DFT results

Task: estimate the r2SCAN+rVV10 result for Ba6As2NTe in P21/c.
Answer: Fermi-level DOS including spin-orbit effects 0.23 per eV per atom

Task: estimate the r2SCAN result for Sc2HfFe9 in R-3m.
Answer: Fermi-level DOS including spin-orbit effects 0.55 per eV per atom and E_coh with spin-orbit coupling 4.72 eV per atom

Task: estimate the r2SCAN result for Ba2Rh3PdSn4 in P-4m2.
Answer: Fermi-level DOS including spin-orbit effects 0.72 per eV per atom

Q: What does r2SCAN give for Mg2Au3Zn in P4/mmm?
A: The Fermi-level DOS including spin-orbit effects is 0.25 per eV per atom.